At the PBE0-D3(BJ) level, gaseous ZrCp2(NEtMe)2 shows a dipole moment of the molecule, μ of 0.44 D, a HOMO level of -5.29 eV, a calculated energy difference between the LUMO and the HOMO of 4.78 eV, a zero-point vibrational energy (ZPVE) of 1024.2 kJ/mol, a standard molar entropy at 298 K of 615 J/(mol K) and a strongest infrared absorption peak, harmonic wavenumber of 813 1/cm.

At the ωB97M-V without VV10//ωB97X-D3(BJ) level, gaseous SnClBr (name: bromochlorotin) shows a permanent dipole moment (PDM) of 3.06 D.

According to scalar-relativistic r2SCAN, an isolated pair of neutral Sr and Nb atoms (lowest electronic state found, positive if the Nb end is positive) has a permanent dipole moment (PDM) at R = 0.3 Å of -1.12 D, a permanent dipole moment (PDM) at R = 0.35 Å of -1.47 D, a permanent dipole moment (PDM) at R = 0.4 Å of 2.39 D, a permanent dipole moment (PDM) at R = 0.45 Å of 0.00 D, a permanent dipole moment (PDM) at R = 0.5 Å of -0.32 D and a permanent dipole moment (PDM) at R = 0.6 Å of -0.88 D.

According to ωB97M-V without VV10//ωB97X-D3(BJ), gaseous MeSO3H (name: methanesulfonic acid) has a permanent dipole moment (PDM) of 3.79 D.